adsorbate-free Ru(0001) against model SiOCH (methylated a-SiO₂, 2.8 Si-bound CH₃ and 1.4 OH per square nanometre), initial uptake of bis(ethylcyclopentadienyl)ruthenium after the inhibitor 1-hexyne (100 Pa; a layer with a one-molecule gap in each cell wherever it stays), precursor at 10 Pa
functional: transition-state theory on r2SCAN+rVV10 (no better than guessing on published processes)
remark: this method missed its lab check on sticking probabilities; first steps on ideal surfaces, not a film's selectivity; one patch of a glass that a learned potential made; the limits are for a further step that takes 1 s or no time; the slab may have a lower form; this approach missed its lab check on selectivity; uptake on Ru(0001) is rough; uptake on SiOCH may be too high
lower estimate of log10 of the relative uptake rate, Ru(0001) vs. SiOCH, at T = 150 °C: -7.3
upper limit of log10 of the uptake rate on Ru(0001) over that on SiOCH at 150 °C: -3.4